Computed values

* densified SiO2 glass, one CO2 molecule, at one cell's bottleneck, in a ring of 9 Si and 9 O atoms, centred 1.87 Å from the nearest atom of the undisturbed glass, closest contact O to O 2.25 Å, at the transition state: r²SCAN+rVV10 (remark: the glass is a bond-switching model) harmonic vibrational frequency of the guest's highest mode with the glass atoms frozen 2450 cm⁻¹, harmonic wavenumber ν̃ of the 2nd highest guest mode in a rigid glass matrix 1380 cm⁻¹, 3rd highest harmonic frequency of the guest (host atoms fixed) 620 cm⁻¹, 4th highest guest harmonic frequency in the frozen-host approximation 560 cm⁻¹, 5th highest guest harmonic frequency in the frozen-host approximation 360 cm⁻¹, 6th highest guest harmonic frequency in the frozen-host approximation 280 cm⁻¹